Simulation summary

C (space group Fd-3m), Al on C's site next to a vacancy of C, charge -1, spin 1, about D3d symmetry by r²SCAN on HSE06 geometries (remark: such values missed their lab check; not corrected for spin contamination) -> axial ZFS DSS from the spin-spin interaction alone 865 MHz, unsigned ZFS E value (electron spin dipolar term only) 0.00 MHz